DFT-HSE06 predicts that Ba₂HfZrP₄ (P2/m) has a lowest optical phonon at the zone centre (negative if imaginary) of 68.72 cm⁻¹.